Relaxed structures from a DFT study of the aqueous equilibrium [Ce(H2O)8]³⁺ + C8H4O4²⁻ ⇌ [Ce(C8H4O4)(H2O)8]⁺; ligand, in any protonation state: phthalate

They can include metastable forms and fragments. Learned potentials proposed many of the starting structures.

A dissolved species (8 C, 1 Ce, 18 H and 11 O atoms, charge +1, doublet), relaxed in B3LYP-D4 in a continuum of water:
38
pbc="F F F"
Ce 0.745 -1.128 1.29
O 1.035 2.391 -0.372
C 1.021 2.045 -1.601
O 2.04 1.865 -2.301
C -0.332 1.938 -2.277
C -0.85 3.112 -2.844
C -2.069 3.1 -3.524
C -2.788 1.907 -3.651
C -2.28 0.736 -3.091
C -1.058 0.733 -2.397
C -0.581 -0.548 -1.773
O 0.445 -0.486 -1.013
O -1.205 -1.616 -1.991
H -0.287 4.044 -2.753
H -2.457 4.025 -3.959
H -3.742 1.89 -4.184
H -2.835 -0.199 -3.178
O 0.83 -3.203 2.876
O -0.293 -3.127 0.035
O 1.374 -0.288 3.661
O 2.564 0.659 0.98
O -0.571 1.091 1.309
O 2.934 -2.365 0.758
O -1.61 -1.428 2.335
H -1.982 -0.674 2.819
H 0.283 -3.143 3.675
H 2.937 1.037 1.791
H 1.297 0.669 3.807
H 3.104 -3.232 1.16
H -0.078 1.686 0.678
H -1.01 -3.586 0.5
H 2.13 1.415 0.497
H -0.614 1.57 2.151
H -0.703 -2.709 -0.773
H 1.72 -3.423 3.195
H 3.756 -1.86 0.865
H 0.901 -0.7 4.402
H -1.771 -2.202 2.897

A dissolved species (8 C, 1 Ce, 14 H and 9 O atoms, charge +1, doublet), relaxed in B3LYP-D4 in a continuum of water:
32
pbc="F F F"
Ce -0.433 1.032 1.533
O 1.221 0.061 0.053
C 1.193 0.262 -1.214
O 1.528 1.348 -1.741
C 0.713 -0.867 -2.086
C 1.308 -1.05 -3.342
C 0.929 -2.112 -4.165
C -0.059 -3.004 -3.736
C -0.662 -2.83 -2.488
C -0.293 -1.762 -1.659
C -1.014 -1.592 -0.346
O -1.489 -0.431 -0.074
O -1.121 -2.577 0.418
H 2.089 -0.359 -3.665
H 1.407 -2.246 -5.138
H -0.363 -3.837 -4.375
H -1.441 -3.519 -2.156
O 1.718 1.13 2.929
O 0.593 3.029 0.239
O -0.834 -1.184 2.774
O -2.363 2.689 1.176
O -1.178 1.73 3.907
H 2.547 1.14 2.424
H 1.081 2.601 -0.509
H -2.132 3.599 0.93
H -0.089 -1.518 3.298
H -1.164 2.678 4.113
H -0.988 -1.852 2.06
H 1.259 3.527 0.738
H -0.731 1.297 4.652
H -3.033 2.77 1.874
H 1.799 1.847 3.578

A dissolved species (8 C, 1 Ce, 18 H and 11 O atoms, charge +1, doublet), relaxed in B3LYP-D4 in a continuum of water:
38
pbc="F F F"
Ce 0.725 -1.142 1.3
O 1.078 2.374 -0.364
C 1.068 2.021 -1.591
O 2.089 1.821 -2.282
C -0.282 1.936 -2.277
C -0.772 3.116 -2.854
C -1.987 3.125 -3.543
C -2.728 1.945 -3.668
C -2.247 0.767 -3.098
C -1.03 0.745 -2.396
C -0.581 -0.542 -1.762
O 0.445 -0.496 -1.001
O -1.228 -1.599 -1.972
H -0.191 4.038 -2.764
H -2.353 4.055 -3.985
H -3.678 1.943 -4.207
H -2.82 -0.157 -3.184
O 0.828 -3.258 2.827
O -0.342 -3.134 0.052
O 1.392 -0.368 3.684
O 2.569 0.63 1.013
O -0.54 1.103 1.326
O 2.914 -2.367 0.717
O -1.606 -1.391 2.397
H -2.005 -0.584 2.759
H -0.002 -3.747 2.946
H 2.943 1.006 1.824
H 1.516 0.589 3.79
H 3.11 -3.179 1.21
H -0.043 1.688 0.689
H -1.069 -3.584 0.509
H 2.151 1.39 0.522
H -0.571 1.585 2.166
H -0.741 -2.705 -0.756
H 1.158 -3.095 3.725
H 3.727 -1.838 0.749
H 0.796 -0.631 4.403
H -1.691 -2.059 3.096

A dissolved species (8 C, 1 Ce, 14 H and 9 O atoms, charge +1, doublet), relaxed in B3LYP-D4 in a continuum of water:
32
pbc="F F F"
Ce -0.205 0.98 1.628
O 1.348 -0.002 0.053
C 1.289 0.207 -1.211
O 1.642 1.283 -1.745
C 0.746 -0.896 -2.08
C 1.337 -1.115 -3.333
C 0.891 -2.144 -4.164
C -0.162 -2.965 -3.749
C -0.759 -2.756 -2.504
C -0.321 -1.723 -1.664
C -1.031 -1.517 -0.349
O -1.383 -0.323 -0.042
O -1.24 -2.508 0.386
H 2.166 -0.478 -3.646
H 1.368 -2.306 -5.133
H -0.522 -3.768 -4.397
H -1.589 -3.39 -2.182
O 2.076 1.415 2.721
O 0.5 2.951 0.122
O -0.694 -1.262 2.786
O -2.395 2.33 1.615
O -0.6 1.626 4.104
H 2.139 2.051 3.451
H 1.057 2.541 -0.587
H -2.425 3.136 2.155
H -1.018 -1.859 2.065
H -0.504 2.565 4.332
H -1.396 -1.245 3.456
H 1.066 3.606 0.56
H -1.456 1.36 4.477
H -2.739 2.588 0.745
H 2.817 1.62 2.129

A dissolved species (8 C, 1 Ce, 20 H and 12 O atoms, charge +1, doublet), relaxed in B3LYP-D4 in a continuum of water:
41
pbc="F F F"
Ce -0.508 -1.472 -0.992
O 0.999 0.107 0.096
C 1.424 0.302 1.28
O 1.804 -0.622 2.046
C 1.453 1.724 1.767
C 2.326 2.083 2.805
C 2.394 3.399 3.262
C 1.572 4.374 2.686
C 0.692 4.028 1.657
C 0.623 2.709 1.19
C -0.38 2.396 0.1
O -0.1 2.734 -1.079
O -1.474 1.859 0.456
H 2.967 1.316 3.244
H 3.086 3.665 4.064
H 1.615 5.407 3.039
H 0.045 4.789 1.215
O -1.718 -1.999 -3.251
O -0.239 -4.008 -1.597
O 1.73 -1.984 -2.213
O 0.125 0.475 -2.614
O -1.595 -0.719 1.349
O 0.622 -2.758 0.948
O -2.63 -2.837 -0.247
O -2.518 0.171 -1.338
H -2.019 -1.228 -3.757
H -1.231 -2.549 -3.885
H -0.054 -4.188 -2.532
H -1.046 -4.509 -1.397
H 2.291 -1.199 -2.322
H 2.297 -2.647 -1.788
H -0.457 0.531 -3.387
H 0.01 1.334 -2.136
H -1.048 -0.944 2.117
H -1.54 0.262 1.258
H 1.164 -2.06 1.413
H 1.248 -3.436 0.655
H -3.01 -2.322 0.484
H -3.34 -2.921 -0.903
H -2.243 0.918 -0.738
H -3.337 -0.178 -0.954

A dissolved species (8 C, 1 Ce, 18 H and 11 O atoms, charge +1, doublet), relaxed in B3LYP-D4 in a continuum of water:
38
pbc="F F F"
Ce -0.584 0.013 -1.863
O 0.734 -0.046 0.146
C 1.432 0.718 0.893
O 2.01 1.756 0.487
C 1.559 0.311 2.335
C 2.769 0.517 3.01
C 2.926 0.093 4.332
C 1.863 -0.533 4.99
C 0.647 -0.733 4.328
C 0.484 -0.313 3.003
C -0.863 -0.468 2.328
O -1.248 -1.632 2.031
O -1.522 0.591 2.125
H 3.598 0.996 2.485
H 3.878 0.247 4.845
H 1.977 -0.865 6.025
H -0.187 -1.209 4.849
O 0.833 2.169 -1.88
O -1.998 -1.68 -0.543
O -1.898 1.723 -3.303
O -1.902 -1.439 -3.577
O 0.804 -2.189 -1.952
O 0.794 0.059 -4.061
O -2.155 1.332 -0.352
H 0.492 -0.548 -4.757
H -1.989 1.058 0.593
H -2.582 -2.011 -3.188
H 0.859 -2.631 -1.089
H 0.337 3.002 -1.87
H -1.734 1.691 -4.259
H -1.801 -1.678 0.435
H -2.029 2.293 -0.375
H 0.458 -2.862 -2.56
H -2.863 1.685 -3.208
H -2.355 -0.943 -4.277
H 1.339 2.133 -1.019
H 0.869 0.926 -4.491
H -2.953 -1.53 -0.615

A dissolved species (8 C, 1 Ce, 16 H and 10 O atoms, charge +1, doublet), relaxed in B3LYP-D4 in a continuum of water:
35
pbc="F F F"
Ce -0.646 0.139 -2.069
O 0.739 -0.113 -0.157
C 1.461 0.597 0.625
O 2.091 1.616 0.258
C 1.542 0.135 2.052
C 2.77 0.159 2.726
C 2.873 -0.335 4.028
C 1.741 -0.849 4.668
C 0.507 -0.864 4.008
C 0.396 -0.37 2.703
C -0.96 -0.299 2.033
O -1.54 -1.379 1.736
O -1.426 0.858 1.831
H 3.653 0.549 2.213
H 3.837 -0.322 4.542
H 1.815 -1.236 5.687
H -0.381 -1.249 4.515
O 0.867 2.212 -2.077
O -2.303 -1.34 -0.838
O -2.627 0.898 -3.525
O 0.283 -2.186 -2.568
O 0.367 0.245 -4.423
O -1.974 1.726 -0.606
H 0 -0.341 -5.105
H -1.866 1.411 0.337
H 0.178 -2.858 -1.876
H 0.406 3.062 -2.003
H -2.779 0.45 -4.372
H -2.336 -2.261 -1.14
H -2.929 1.751 -0.771
H 0.033 -2.625 -3.397
H -3.5 0.961 -3.104
H 1.403 2.116 -1.241
H 0.409 1.124 -4.832
H -2.103 -1.381 0.139

A dissolved species (8 C, 1 Ce, 18 H and 11 O atoms, charge +1, doublet), relaxed in B3LYP-D4 in a continuum of water:
38
pbc="F F F"
Ce -0.921 0.531 -1.628
O 0.478 0.404 0.334
C 0.488 0.781 1.552
O -0.182 1.75 1.991
C 1.371 0.005 2.489
C 1.986 0.66 3.566
C 2.849 -0.03 4.419
C 3.096 -1.39 4.204
C 2.479 -2.055 3.14
C 1.614 -1.369 2.279
C 0.893 -2.133 1.188
O 1.561 -2.526 0.193
O -0.339 -2.35 1.369
H 1.795 1.724 3.72
H 3.33 0.493 5.249
H 3.768 -1.938 4.87
H 2.661 -3.121 2.982
O 0.562 2.648 -1.7
O -2.138 -1.132 -0.155
O -2.591 2.07 -2.882
O -2.423 -0.995 -3.178
O 0.539 -1.502 -2.08
O 0.041 0.769 -4.055
O -1.982 2.154 0.068
H 0.144 -0.066 -4.538
H -1.368 2.096 0.857
H -3.303 -1.235 -2.848
H 0.895 -1.963 -1.273
H 0.399 3.29 -2.409
H -3.3 1.612 -3.361
H -2.68 -1.795 -0.609
H -2.855 1.882 0.39
H 0.142 -2.193 -2.632
H -3.039 2.716 -2.313
H -2.574 -0.653 -4.074
H 0.551 3.164 -0.878
H -0.462 1.347 -4.649
H -1.485 -1.647 0.398

A dissolved species (8 C, 1 Ce, 18 H and 11 O atoms, charge +1, doublet), relaxed in B3LYP-D4 in a continuum of water:
38
pbc="F F F"
Ce 0.822 -1.02 1.334
O 1.244 2.42 -0.461
C 1.04 2.045 -1.664
O 1.935 1.885 -2.52
C -0.401 1.863 -2.105
C -1.117 3.013 -2.462
C -2.425 2.919 -2.945
C -3.033 1.666 -3.08
C -2.328 0.517 -2.725
C -1.016 0.599 -2.23
C -0.33 -0.657 -1.777
O 0.678 -0.514 -1
O -0.774 -1.781 -2.114
H -0.641 3.992 -2.368
H -2.969 3.826 -3.217
H -4.056 1.586 -3.456
H -2.797 -0.464 -2.812
O 0.003 -2.679 3.148
O 0.204 -3.186 0.033
O 1.643 -0.215 3.663
O 2.782 0.583 0.825
O -0.232 1.321 1.428
O 2.946 -2.473 1.392
O -1.763 -1.076 1.13
H -2.065 -0.191 0.868
H 0.69 -3.133 3.662
H 2.373 1.355 0.352
H 1.965 0.7 3.701
H 2.839 -3.403 1.649
H 0.239 1.845 0.715
H -0.47 -3.756 0.433
H 3.25 0.956 1.587
H -0.085 1.806 2.255
H -0.188 -2.851 -0.816
H -0.583 -3.383 2.827
H 3.693 -2.143 1.916
H 1.013 -0.297 4.397
H -2.087 -1.674 0.437

A dissolved species (8 C, 1 Ce, 20 H and 12 O atoms, charge +1, doublet), relaxed in B3LYP-D4 in a continuum of water:
41
pbc="F F F"
Ce 0.839 1.572 0.516
O -1.721 -3.63 2.063
C -1.084 -2.945 1.234
O -0.049 -2.252 1.506
C -1.524 -2.959 -0.216
C -1.611 -4.184 -0.891
C -1.934 -4.227 -2.25
C -2.177 -3.04 -2.948
C -2.095 -1.814 -2.283
C -1.781 -1.765 -0.919
C -1.752 -0.437 -0.212
O -1.014 0.475 -0.711
O -2.442 -0.287 0.827
H -1.405 -5.11 -0.348
H -1.99 -5.189 -2.765
H -2.431 -3.067 -4.01
H -2.294 -0.883 -2.82
O 1.541 1.426 -1.991
O 3.279 0.978 1.269
O 0.678 0.087 2.645
O 1.576 -0.877 -0.078
O -0.408 3.602 -0.577
O 1.196 3.212 2.512
O 2.517 3.512 -0.085
O -1.419 2.025 1.737
H 1.705 2.282 -2.418
H 0.849 1.002 -2.524
H 3.423 0.093 0.893
H 3.992 1.531 0.914
H 1.548 -0.079 3.04
H 0.34 -0.803 2.377
H 0.947 -1.481 0.41
H 1.451 -1.071 -1.018
H -0.333 3.643 -1.544
H -1.36 3.549 -0.398
H 0.832 2.902 3.356
H 2.124 3.427 2.698
H 3.194 3.275 -0.738
H 2.063 4.283 -0.46
H -1.336 2.022 2.702
H -1.931 1.201 1.507

A dissolved species (8 C, 1 Ce, 16 H and 10 O atoms, charge +1, doublet), relaxed in B3LYP-D4 in a continuum of water:
35
pbc="F F F"
Ce -0.643 -0.725 1.528
O -0.179 1.37 0.341
C 0.932 1.628 -0.24
O 1.971 1.947 0.386
C 0.977 1.508 -1.739
C 1.901 2.279 -2.459
C 1.957 2.214 -3.851
C 1.086 1.366 -4.542
C 0.159 0.593 -3.837
C 0.099 0.65 -2.438
C -0.896 -0.235 -1.726
O -0.438 -1.089 -0.891
O -2.112 -0.102 -1.99
H 2.571 2.947 -1.913
H 2.678 2.827 -4.398
H 1.125 1.306 -5.632
H -0.519 -0.074 -4.375
O -1.993 -2.965 1.514
O 1.184 -2.552 1.247
O -3.022 -0.26 0.617
O 1.47 0.346 2.57
O -0.427 -1.793 3.889
O -1.717 0.944 3.184
H -1.448 -3.757 1.381
H -2.665 -3.001 0.815
H 1.859 -2.609 1.942
H 1.679 -2.484 0.415
H -3.388 0.6 0.874
H -2.905 -0.217 -0.364
H 2.213 -0.26 2.714
H 1.788 1.01 1.907
H 0.4 -1.615 4.365
H -0.551 -2.755 3.941
H -1.189 1.159 3.969
H -1.958 1.801 2.797

A dissolved species (8 C, 1 Ce, 14 H and 9 O atoms, charge +1, doublet), relaxed in B3LYP-D4 in a continuum of water:
32
pbc="F F F"
Ce -0.519 0.981 1.609
O -0.88 0.686 -0.768
C 0.095 0.707 -1.599
O 0.691 1.755 -1.936
C 0.537 -0.607 -2.189
C 0.714 -0.691 -3.576
C 1.074 -1.9 -4.177
C 1.27 -3.038 -3.389
C 1.102 -2.962 -2.005
C 0.743 -1.754 -1.391
C 0.617 -1.714 0.11
O 0.117 -2.692 0.709
O 1.021 -0.655 0.714
H 0.548 0.197 -4.19
H 1.199 -1.952 -5.261
H 1.557 -3.985 -3.852
H 1.267 -3.845 -1.384
O -1.103 -1.253 2.73
O -3.048 1.223 1.347
O 0.675 2.985 0.531
O -1.306 2.837 3.228
O 1.311 1.188 3.399
H -0.716 -1.946 2.137
H -2.046 -1.466 2.813
H -3.602 1.164 2.142
H -3.476 0.653 0.688
H 0.699 2.773 -0.436
H 0.22 3.838 0.609
H -1.907 3.512 2.874
H -0.622 3.328 3.711
H 2.052 0.569 3.297
H 1.719 2.063 3.505

A dissolved species with 12 outer waters (8 C, 1 Ce, 44 H and 24 O atoms, charge +1, doublet), relaxed in B3LYP-D4 in a continuum of water:
77
pbc="F F F"
Ce 0.194 -0.98 -0.402
O 1.7 0.674 0.597
C 2.273 0.832 1.719
O 2.823 -0.104 2.362
C 2.284 2.224 2.286
C 3.249 2.569 3.244
C 3.315 3.864 3.76
C 2.404 4.83 3.322
C 1.433 4.497 2.375
C 1.361 3.199 1.852
C 0.235 2.905 0.885
O 0.342 3.307 -0.304
O -0.789 2.324 1.357
H 3.961 1.811 3.572
H 4.078 4.119 4.499
H 2.447 5.847 3.72
H 0.713 5.25 2.043
O -1.06 -1.325 -2.686
O 0.315 -3.594 -1.039
O 2.272 -1.518 -1.906
O 0.747 1.087 -1.969
O -0.675 -0.381 2.027
O 1.732 -2.274 1.182
O -1.981 -2.313 0.498
O -1.855 0.538 -0.384
H -1.258 -0.448 -3.079
H -0.429 -1.769 -3.31
H -0.231 -3.83 -1.805
H -0.054 -4.097 -0.275
H 2.864 -0.753 -2.109
H 2.822 -2.25 -1.554
H 0.081 1.166 -2.685
H 0.619 1.887 -1.411
H -0.139 -0.656 2.811
H -0.681 0.6 2.027
H 2.273 -1.574 1.632
H 2.357 -2.853 0.702
H -2.277 -1.667 1.16
H -2.653 -2.312 -0.227
H -1.646 1.363 0.108
H -2.557 0.719 -1.04
O -3.477 -2.12 -1.78
H -2.618 -1.995 -2.254
H -3.913 -2.877 -2.199
O -3.933 0.617 -2.306
H -3.244 0.765 -2.986
H -3.967 -0.356 -2.179
O -0.728 -4.538 1.336
H -1.35 -3.79 1.154
H -1.276 -5.336 1.373
O -1.505 1.321 -3.636
H -1.405 1.539 -4.574
H -1.605 2.194 -3.152
O 0.589 -3.94 3.733
H 0.082 -4.366 4.442
H 0.106 -4.165 2.904
O 3.029 -3.872 -0.721
H 3.571 -4.657 -0.886
H 2.108 -4.098 -0.977
O -4.218 3.148 -1.058
H -3.985 3.118 -0.1
H -4.255 2.216 -1.355
O -1.714 3.555 -2.179
H -2.6 3.479 -1.75
H -1.056 3.455 -1.452
O -3.371 3.273 1.568
H -3.795 2.674 2.201
H -2.438 2.963 1.513
O 0.855 -1.202 4.148
H 1.679 -0.902 3.717
H 0.816 -2.177 4.002
O 0.945 -2.371 -4.156
H 1.535 -2.132 -3.401
H 0.988 -3.337 -4.218
O 3.421 0.879 -2.487
H 3.649 0.998 -3.421
H 2.467 1.121 -2.416

A dissolved species with 12 outer waters (8 C, 1 Ce, 44 H and 24 O atoms, charge +1, doublet), relaxed in B3LYP-D4 in a continuum of water:
77
pbc="F F F"
Ce -0.427 -0.762 -0.126
O 1.182 0.862 0.809
C 1.749 1.072 1.926
O 2.154 0.161 2.695
C 1.919 2.508 2.338
C 2.927 2.862 3.246
C 3.118 4.194 3.616
C 2.288 5.188 3.085
C 1.277 4.846 2.184
C 1.084 3.51 1.808
C -0.047 3.202 0.855
O 0.123 3.512 -0.366
O -1.113 2.72 1.32
H 3.573 2.082 3.651
H 3.913 4.458 4.317
H 2.429 6.233 3.371
H 0.625 5.62 1.773
O -1.606 -1.299 -2.455
O -0.263 -3.252 -0.768
O 1.814 -1.25 -1.355
O 0.055 1.128 -1.819
O -1.238 0.133 2.315
O 0.973 -2.004 1.694
O -2.551 -2.114 0.674
O -2.488 0.967 -0.233
H -1.81 -0.498 -2.994
H -0.898 -1.773 -2.954
H 0.05 -3.485 -1.657
H -0.365 -4.086 -0.256
H 2.434 -0.476 -1.405
H 2.291 -1.96 -0.864
H -0.57 1.202 -2.573
H 0.048 2.004 -1.374
H -0.657 -0.124 3.046
H -1.116 1.103 2.197
H 1.458 -1.258 2.149
H 1.676 -2.518 1.23
H -3.219 -1.534 1.1
H -2.998 -2.527 -0.106
H -2.053 1.722 0.243
H -3.177 0.661 0.39
O -1.975 4.677 -1.688
H -1.58 5.111 -2.46
H -1.217 4.24 -1.226
O 2.911 -3.25 0.199
H 3.818 -3.21 0.536
H 2.685 -4.215 0.124
O -3.587 2.511 -2.274
H -3.068 3.336 -2.113
H -3.321 1.929 -1.526
O 2.723 3.426 -1.211
H 1.784 3.515 -0.913
H 2.762 3.89 -2.061
O -3.934 -0.121 1.939
H -3.095 0.024 2.429
H -4.658 -0.039 2.577
O 2.145 -5.842 0.124
H 2.123 -6.223 -0.768
H 1.201 -5.781 0.4
O -1.9 1.071 -3.772
H -2.595 1.66 -3.368
H -1.882 1.252 -4.723
O -0.473 -5.445 0.872
H -0.749 -4.849 1.621
H -1.188 -6.089 0.755
O -3.639 -2.944 -1.685
H -3.439 -3.854 -1.951
H -2.936 -2.39 -2.105
O 0.615 -2.588 -3.401
H 0.995 -2.585 -4.291
H 1.211 -2.042 -2.834
O -1.136 -3.507 2.623
H -1.772 -3.083 2.004
H -0.315 -2.988 2.459
O 3.559 0.817 -1.434
H 4.14 0.805 -2.209
H 3.225 1.748 -1.376

A dissolved species with 12 outer waters (8 C, 1 Ce, 40 H and 22 O atoms, charge +1, doublet), relaxed in B3LYP-D4 in a continuum of water:
71
pbc="F F F"
Ce 0.007 -0.796 -0.019
O 0.585 1.652 -0.567
C 1.569 1.917 -1.35
O 2.766 1.838 -1.007
C 1.246 2.371 -2.749
C 1.699 3.636 -3.145
C 1.404 4.13 -4.418
C 0.662 3.353 -5.312
C 0.212 2.091 -4.925
C 0.496 1.583 -3.648
C 0.006 0.206 -3.288
O 0.632 -0.451 -2.395
O -1.021 -0.232 -3.873
H 2.276 4.242 -2.442
H 1.757 5.122 -4.711
H 0.435 3.729 -6.312
H -0.36 1.475 -5.621
O -1.878 -2.572 0.421
O 0.918 -3.032 -0.554
O -2.226 -0.418 -1.305
O 2.547 -0.504 0.367
O 0.573 -1.814 2.315
O -1.479 0.506 1.682
H -1.949 -2.837 1.37
H -2.714 -2.135 0.192
H 0.375 -3.702 -1.032
H 1.875 -3.265 -0.556
H -2.775 0.332 -0.984
H -2.095 -0.305 -2.267
H 2.932 -0.485 1.282
H 2.797 0.358 -0.044
H 0.744 -1.07 2.941
H -0.203 -2.303 2.676
H -1.843 0.094 2.5
H -0.87 1.226 1.982
O 0.492 2.349 2.102
H 0.717 2.133 1.168
H 0.048 3.231 2.054
O 2.914 -3.249 2.578
H 2.006 -2.865 2.509
H 2.849 -3.982 3.208
O 3.658 -0.55 2.858
H 2.885 -0.191 3.347
H 3.57 -1.523 2.944
O -2.603 -0.579 3.972
H -3.547 -0.371 4.06
H -2.196 -0.256 4.792
O -1.536 3.449 -0.777
H -0.803 2.792 -0.777
H -2.321 2.916 -0.525
O -0.841 4.694 1.568
H -1.16 4.316 0.708
H -1.643 4.85 2.089
O -1.392 -2.937 -3.942
H -2.23 -3.052 -4.416
H -1.269 -1.955 -3.871
O 1.233 0.377 3.84
H 0.972 0.542 4.758
H 0.962 1.174 3.324
O 3.622 -3.085 -0.126
H 3.496 -3.313 0.822
H 3.459 -2.119 -0.129
O -3.414 1.596 0.105
H -4.312 1.626 0.469
H -2.828 1.246 0.821
O -1.763 -3.009 3.09
H -2.18 -2.239 3.545
H -1.924 -3.791 3.638
O -1.153 -4.407 -1.629
H -1.583 -3.878 -0.926
H -1.286 -3.88 -2.454

A dissolved species with 12 outer waters (8 C, 1 Ce, 40 H and 22 O atoms, charge +1, doublet), relaxed in B3LYP-D4 in a continuum of water:
71
pbc="F F F"
Ce 0.094 -0.082 0.973
O 1.038 1.808 -0.373
C 2.007 1.594 -1.189
O 3.167 1.309 -0.824
C 1.691 1.699 -2.657
C 2.621 2.302 -3.512
C 2.334 2.479 -4.868
C 1.109 2.045 -5.382
C 0.174 1.44 -4.539
C 0.455 1.256 -3.179
C -0.562 0.548 -2.328
O -0.172 -0.396 -1.571
O -1.768 0.916 -2.404
H 3.57 2.653 -3.102
H 3.066 2.96 -5.521
H 0.879 2.177 -6.442
H -0.779 1.088 -4.939
O -1.608 -1.943 1.146
O 1.481 -2.23 0.435
O -2.158 1.084 0.387
O 2.506 0.392 1.725
O 0.297 -0.97 3.37
O -0.338 1.791 2.707
H -1.247 -2.852 1.217
H -2.516 -2.009 0.752
H 2.272 -2.254 1.028
H 1.813 -2.196 -0.497
H -2.112 2.046 0.622
H -2.264 1.041 -0.587
H 2.942 -0.446 2.002
H 2.958 0.703 0.906
H -0.569 -0.801 3.796
H 0.555 -1.903 3.558
H -0.989 1.388 3.326
H -0.811 2.545 2.288
O 3.342 -2.146 2.406
H 4.24 -2.552 2.397
H 2.779 -2.686 3.002
O -0.342 4.146 -0.969
H -0.956 3.978 -1.723
H 0.14 3.298 -0.837
O 1.264 -3.511 3.683
H 0.785 -3.983 2.96
H 1.156 -4.047 4.482
O 5.906 -3.142 2.302
H 6.294 -3.332 3.171
H 5.989 -3.976 1.812
O -2.163 3.551 -2.982
H -1.819 3.744 -3.867
H -2.058 2.574 -2.877
O -4.044 0.13 2.116
H -4.757 0.774 2.24
H -3.433 0.536 1.452
O -0.04 -4.232 1.387
H -0.081 -5.069 0.9
H 0.579 -3.643 0.886
O -3.808 -0.939 -2.294
H -4.568 -0.484 -2.685
H -3.076 -0.278 -2.312
O -2.123 0.183 4.12
H -2.884 0.128 3.492
H -2.507 0.34 4.995
O -4.141 -1.974 0.227
H -4.363 -1.249 0.848
H -4.084 -1.553 -0.665
O 2.072 -1.825 -2.175
H 1.824 -2.549 -2.769
H 1.266 -1.258 -2.106
O -1.767 3.628 1.217
H -2.471 4.258 1.428
H -1.284 3.979 0.417
